* In2Te3 [Cc]: r²SCAN+rVV10, averaged at 300 K mean hole mass 0.59 mₑ; vs experiment: In2Te3 (α (ordered, low-temperature), F-43m): hole mass = 1.1 m_e (approximate, from transport in intrinsic region)
* In4TeSe3 [P3m1, #156]: r²SCAN+rVV10, averaged at 300 K mean hole mass 0.29 mₑ
* Bi2SiO5 (bismuth metasilicate) [Cmc21, #36]: r²SCAN, averaged at 300 K mean hole mass 1.58 mₑ
* α-sodium ferrite [R-3m, #166]: r²SCAN+U, averaged at 300 K mean hole mass 3.09 mₑ